Computed values

We ran r2SCAN on an H atom (neighbours Ga at 1.60 Å (which has 3 O), Zn at 1.99 Å (4 O); nearest O at 2.63 and 2.73 Å) at an O vacancy holding one H (charge +1; as H on metal; the missing O was bonded to 2 Ga and 1 Zn; nearest metals Ga at 1.7 Å, Zn at 2.2 Å, Ga at 2.9 Å, Ga at 3.0 Å and Zn at 3.3 Å) in non-crystalline In–Ga–Zn oxide with [In]:[Ga]:[Zn] = 1:2:1 (remark: such values missed their lab check, which had only other elements; a learned potential made the glass; includes a lasting rearrangement of the glass) and found that its ²H C_Q is 0.075 MHz and its EFG asymmetry parameter η is 0.10.